Simulation summary

* AgCl6Fr2Sc (space group Fm-3m): DFT (PBEsol) isotropic Poisson ratio (VRH) 0.342, polycrystalline longitudinal sound velocity 3.127 km s⁻¹, S-wave velocity of the polycrystalline material 1.532 km s⁻¹, Debye temperature derived from elastic moduli 169.0 K
* HfMnSi2V (space group C2/m): DFT (PBEsol) isotropic Poisson ratio (VRH) 0.300, polycrystalline longitudinal sound velocity 5.945 km s⁻¹, S-wave velocity of the polycrystalline material 3.175 km s⁻¹, Debye temperature derived from elastic moduli 436.6 K
* CLa3Sb (space group Pm-3m): HSE06 hybrid DFT isotropic Poisson ratio (VRH) 0.234, polycrystalline longitudinal sound velocity 4.398 km s⁻¹, S-wave velocity of the polycrystalline material 2.593 km s⁻¹, Debye temperature derived from elastic moduli 282.5 K
* IrMn3Ti4 (space group Pmmm): DFT (PBEsol) isotropic Poisson ratio (VRH) 0.311, polycrystalline longitudinal sound velocity 6.157 km s⁻¹, S-wave velocity of the polycrystalline material 3.227 km s⁻¹, Debye temperature derived from elastic moduli 454.7 K
* ZrNiBi (space group F-43m): r2SCAN meta-GGA isotropic Poisson ratio (VRH) 0.327, polycrystalline longitudinal sound velocity 4.200 km s⁻¹, S-wave velocity of the polycrystalline material 2.128 km s⁻¹, Debye temperature derived from elastic moduli 260.5 K
* pyrochlore In2Ir2O7: r2SCAN meta-GGA isotropic Poisson ratio (VRH) 0.310, polycrystalline longitudinal sound velocity 5.954 km s⁻¹, S-wave velocity of the polycrystalline material 3.127 km s⁻¹, Debye temperature derived from elastic moduli 462.5 K
* BGa2MnTiY2 (space group Cm): r2SCAN meta-GGA isotropic Poisson ratio (VRH) 0.245, polycrystalline longitudinal sound velocity 5.263 km s⁻¹, S-wave velocity of the polycrystalline material 3.058 km s⁻¹, Debye temperature derived from elastic moduli 377.9 K
* Ca2NiO4 (space group Fd-3m): r2SCAN meta-GGA isotropic Poisson ratio (VRH) 0.317, polycrystalline longitudinal sound velocity 7.246 km s⁻¹, S-wave velocity of the polycrystalline material 3.748 km s⁻¹, Debye temperature derived from elastic moduli 527.0 K
* In2CrAlO6 (space group R3): DFT (PBEsol) isotropic Poisson ratio (VRH) 0.286, polycrystalline longitudinal sound velocity 6.953 km s⁻¹, S-wave velocity of the polycrystalline material 3.806 km s⁻¹, Debye temperature derived from elastic moduli 576.2 K
* Co2NiTi6W3 (space group Cmmm): r2SCAN meta-GGA isotropic Poisson ratio (VRH) 0.352, polycrystalline longitudinal sound velocity 5.312 km s⁻¹, S-wave velocity of the polycrystalline material 2.541 km s⁻¹, Debye temperature derived from elastic moduli 348.8 K
* Cu3Au-type PbPt3: DFT (PBEsol) isotropic Poisson ratio (VRH) 0.382, polycrystalline longitudinal sound velocity 3.749 km s⁻¹, S-wave velocity of the polycrystalline material 1.641 km s⁻¹, Debye temperature derived from elastic moduli 215.3 K
* BC3FeMn3 (space group Pm): DFT (PBEsol) isotropic Poisson ratio (VRH) 0.299, polycrystalline longitudinal sound velocity 7.301 km s⁻¹, S-wave velocity of the polycrystalline material 3.912 km s⁻¹, Debye temperature derived from elastic moduli 645.8 K